First-principles data

monoclinic Pt2SSe2Te (Cm), P_S (site 1 of 2), 1 in 6
functional: PET-MAD-S 1.6 (machine-learned potential)
remark: doubtful: it includes the strain energy of another functional's geometry
substitutional energy: 0.47 eV

L12 Ir3V, Na_V, 1 in 8
functional: PET-OMat-S (machine-learned potential)
substitutional energy: 3.07 eV